DFT results

rev-vdW-DF2 run on Nb5Ta4Ti in P4/mmm, (101) slab, 9.6 Å thin film finished: computed band gap = 0.00 eV
HSE06 run on FeMn2B2 in P4/mbm finished: computed band gap = 0.00 eV